Computed values

| Formula | Case | Functional | Remark | Result |
|---|---|---|---|---|
| Ru(Me-amd)2(CO)2 adsorbed on Ru(0001) precovered with 5.0 O per nm² | 1.59 nm² cell, Me-amd: N,N'-dimethylacetamidinate | rev-vdW-DF2 | - | net charge of the adsorbed species by Bader analysis -0.64 e; adsorption-induced work function shift Δφ -1.62 eV; largest harmonic frequency of the adsorbed species 3054 cm^-1 |
| 4H-SiC | vacancy-mediated germanium diffusion on the silicon sublattice, path: the lowest for long-range travel, charge 0 | DFT (r2SCAN) | a rival form or path lies close; the pair may not be bound; not checked against measurements | migration volume (positive if pressure raises the barrier) 10.5 Å³ |
| gaseous InMe(Me-amd) | name: (N,N'-dimethylacetamidinato)(methyl)indium | binary-encounter-Bethe (BEB) theory on Hartree-Fock orbitals with an ωB97M-V threshold | not checked against measurements | Maxwellian electron-impact ionization rate coefficient at T_e = 2 eV 1.3e-15 m³/s; Maxwellian electron-impact ionization rate coefficient at T_e = 3 eV 6.6e-15 m³/s; Maxwellian electron-impact ionization rate coefficient at T_e = 5 eV 3.3e-14 m³/s; Maxwellian electron-impact ionization rate coefficient at T_e = 10 eV 1.5e-13 m³/s |
| In-Ga-Zn oxide (amorphous, 10:1:1 metal atomic ratio) | Zn atom (neighbours O at 1.96, 2.04, 2.07, 2.07 and 2.39 Å; nearest metal In at 2.97 Å; 2.18 Å from the defect) at interstitial H (charge +1; as a hydroxyl; nearest metals Zn at 2.2 Å, In at 2.5 Å, In at 2.6 Å, In at 2.7 Å and In at 2.9 Å) | DFT (r2SCAN) | not checked against measurements; a learned potential made the glass; without the cell's charged background, about 0.2 eV higher per unit of positive charge; with the core hole its sign may differ | initial-state ΔBE(Zn 1s) vs. the Zn mean in the defect-free film -0.11 eV; ΔE_B(Zn 1s, initial state) with respect to the same site in the defect-free cell 0.30 eV |